DFT results

(010)-oriented orthorhombic As3SSc4 surface (space group Cmmm) / DFT-r2SCAN / surface energy σ: 0.72 J m⁻²
(10-14)-oriented rhombohedral AlGaO3 surface (space group R32) / DFT-r2SCAN / surface energy σ: 1.68 J m⁻²
(0001)-oriented rhombohedral GaTe surface (space group R3m) / r2SCAN+D4 / surface energy σ: 0.11 J m⁻²
(110)-oriented monoclinic Cu2S2Se2SiZn surface (space group Pc) / DFT-r2SCAN / surface energy σ: 0.33 J m⁻²